{"formula": "Ni1 Si3 Y2", "sg": "P6/mmm", "xc": "DFT-r2SCAN", "theoretical band-gap energy [eV]": 0.00}
{"formula": "Pb3Zn3WO6(PO4)2", "sg": "P321", "xc": "r2SCAN shifted to the HSE06 gap", "refractive index for 589 nm light polarised normal to the c axis": 2.06, "refractive index along the c axis at 589 nm": 2.04}
{"formula": "Ca1 Fe1 O10 Si4", "sg": "P4/ncc", "xc": "DFT-HSE06", "theoretical minimum direct band gap [eV]": 4.57}
{"formula": "Cu1 Rh1 Sc1 Sn1", "sg": "F-43m", "xc": "DFT-r2SCAN", "density of states at the Fermi level [per eV per atom]": 0.48}
{"formula": "Ca3 Rh1 Sn1", "sg": "Fmmm", "xc": "DFT-r2SCAN", "avg. Bader charge (Ca) [e]": 1.27, "avg. Bader charge (Rh) [e]": -2.05, "avg. Bader charge (Sn) [e]": -1.76}
{"formula": "RhPt2Cu", "sg": "R-3m", "xc": "DFT-r2SCAN", "unscreened Drude plasma energy [eV]": 6.71, "minimum unscreened plasma energy over polarizations [eV]": 5.04, "quasi-static Q_LSPR (−ε_1/ε_2) at 633 nm": 0.87, "solar energy absorption of an opaque layer [%]": 21, "light transmittance τ_v of a 10 nm layer [%]": 18, "hyperbolic bandwidth [eV]": 0.00}
{"formula": "Ni10 Y1 Zr1", "sg": "Pmmm", "xc": "DFT-r2SCAN", "resistivity–mean free path product along the worst axis [×10⁻¹⁶ Ω m²]": 15.2, "spin polarization P of the electric current [%]": 14}
{"formula": "Ca1 Co4 Ge6", "sg": "I-42m", "xc": "DFT-r2SCAN", "L*": 78, "CIELAB a*": -3, "b* value": 3, "C* (CIELAB color)": 4}
{"formula": "Bi2 Rb2 Se6 U1", "sg": "C2/m", "xc": "r2SCAN+rVV10", "net spin moment [Bohr magnetons per atom]": 0.00}
{"formula": "Cr1 F6 Na1 Pb1", "sg": "P-31c", "xc": "DFT-HSE06", "theoretical minimum direct band gap [eV]": 5.31, "theoretical band gap in the presence of spin-orbit coupling [eV]": 5.00}
{"formula": "Be1 Rb1 Rh1 Se3", "sg": "Cmcm", "xc": "DFT-r2SCAN", "heat of formation [eV/atom]": -0.85}
{"formula": "Eu1 Ni9 Si2", "sg": "I4_1/amd", "xc": "DFT-r2SCAN", "heat of formation [eV/atom]": -0.37}